First-principles data

1. Pd atom inserted into amorphous HfO<sub>2</sub>, charge 0, mean over cells' lowest sites: r2SCAN meta-GGA (remark: this method missed its lab check; a learned potential made the glass) distance from Pd to its nearest neighbor 2.08 Å